| Crystal | Space group | Case | Functional | Remark | Result |
|---|---|---|---|---|---|
| rhombohedral YOF | R-3m | interstitial Fe | r2SCAN with HSE06 band edges | further charges may be stable | number of unpaired electrons (q = +4) 4; number of unpaired electrons (q = +2) 4; number of unpaired electrons (q = +1) 3; number of unpaired electrons (q = 0) 2 |
| orthorhombic ordered CdTe0.75S0.25 | Pmn21 | native tellurium interstitial | r2SCAN+rVV10 with HSE06 band edges | - | number of unpaired electrons (q = +2) 0.00; number of unpaired electrons (q = +1) 1; number of unpaired electrons (q = 0) 0.00 |
| Mg2SiSe4 | Pnma | Si on Mg's site, site 4a at 0 0 0 | r2SCAN with HSE06 band edges | - | number of unpaired electrons (q = +2) 0.00; number of unpaired electrons (q = +1) 1; number of unpaired electrons (q = 0) 0.00 |
| Ba2Sn3O8 | C2/m | interstitial Ba | r2SCAN with HSE06 band edges | further charges may be stable | number of unpaired electrons (q = +2) 0.00; number of unpaired electrons (q = +1) 1 |
| tetragonal AlGa2Sb3 | I-4m2 | gallium vacancy | r2SCAN+rVV10 with HSE06 band edges | - | number of unpaired electrons (q = -1) 0.00; number of unpaired electrons (q = -2) 1; number of unpaired electrons (q = -3) 0.00 |
| orthorhombic O8RhSr4Ta | Cmmm | rhodium vacancy | r2SCAN with HSE06 band edges | further charges may be stable | number of unpaired electrons (q = -2) 1; number of unpaired electrons (q = -3) 0.00 |
| orthorhombic CoGeTe | Pbca | germanium vacancy | r2SCAN with HSE06 band edges | further charges may be stable | number of unpaired electrons (q = -1) 3 |
| orthorhombic ordered Mg0.5Zn0.5O | Pmc21 | magnesium-site iron | r2SCAN with HSE06 band edges | - | number of unpaired electrons (q = +1) 5; number of unpaired electrons (q = 0) 4 |